Calculated properties

At the r2SCAN level, Ta3Mo3C (space group P4/nmm) (non-spin-polarized) shows a formation energy of -0.33 eV/atom.